Crystal, Symmetry, Theory, Remark, Result
Sr2FePbO6, I4/m, PBEsol, not the ground state, softest optical mode frequency at q = 0 (negative if unstable) -46.65 1/cm
LiAgBaSe2, Cmme, PBEsol, -, "softest optical mode frequency at q = 0 (negative if unstable) -191.5 1/cm; average electronic part of the relative permittivity 7.778; n_avg (long-wavelength limit, mean over directions) 2.789"
Sr2Lu2O5, P4/mmm, HISS+SOC, -, softest optical mode frequency at q = 0 (negative if unstable) -92.06 1/cm
HfPbK2Se4, P2/m, PET-OMat-S (machine-learned potential), -, softest optical mode frequency at q = 0 (negative if unstable) 23.36 1/cm
MoHf4, Fmmm, PET-OMAD-S (machine-learned potential), -, softest optical mode frequency at q = 0 (negative if unstable) -62.95 1/cm
AlScPt2Ga2, P-3m1, PET-MAD-S 1.6 (machine-learned potential), -, softest optical mode frequency at q = 0 (negative if unstable) 39.65 1/cm
Ru2RhAl, P4/mmm, PET-OMat-S (machine-learned potential), -, softest optical mode frequency at q = 0 (negative if unstable) -86.00 1/cm
Cu5Au4Co, P3m1, PET-OMat-S (machine-learned potential), -, softest optical mode frequency at q = 0 (negative if unstable) 11.94 1/cm
Ni2Ru3Ba, P6/mmm, PBEsol, -, softest optical mode frequency at q = 0 (negative if unstable) -143.1 1/cm
BAl3P3As, P3m1, PBEsol+D3(BJ), -, softest optical mode frequency at q = 0 (negative if unstable) 62.48 1/cm
Ga3Co4Mn, Pmmm, PET-OMat-S (machine-learned potential), -, softest optical mode frequency at q = 0 (negative if unstable) 88.60 1/cm
Ni5PbGe, P4/mmm, MACE-MPA-0 (machine-learned potential), -, softest optical mode frequency at q = 0 (negative if unstable) 78.25 1/cm
ordered In0.5Al1.5NP, P3m1, PET-OMat-S (machine-learned potential), -, softest optical mode frequency at q = 0 (negative if unstable) 59.59 1/cm
AgFeIr2, Fm-3m, PBEsol, -, softest optical mode frequency at q = 0 (negative if unstable) 121.3 1/cm
UFe2P2, P4/nmm, PBEsol, -, softest optical mode frequency at q = 0 (negative if unstable) 72.55 1/cm
Ni4Fe3V2, C2/m, SevenNet-l3i5 (machine-learned potential), -, softest optical mode frequency at q = 0 (negative if unstable) 66.82 1/cm